DFT results

Mo2RuAl in Immm / r2SCAN / Mo 4d PDOS per atom integrated over occupied states: 5.2 / DOS-weighted average of E − E_F over occupied Mo 4d states: -3.01 eV / Ru 4d PDOS per atom integrated over occupied states: 7.4 / DOS-weighted average of E − E_F over occupied Ru 4d states: -3.00 eV / Al 3p PDOS per atom integrated over occupied states: 2.2 / DOS-weighted average of E − E_F over occupied Al 3p states: -3.65 eV
Ta3NbZn8 in P3m1 / r2SCAN / resistivity–mean free path product along the worst axis: 33.1 ×10⁻¹⁶ Ω m²
Y8NSe3S3 in R-3m / r2SCAN / ε_2 at 3 eV excluding the intraband (Drude) term: 4.2 / ε_2 at 5 eV excluding the intraband (Drude) term: 5.7
BaCaN in P3m1 / r2SCAN+rVV10 / electronic density of states at the Fermi level N(E_F): 0.33 per eV per atom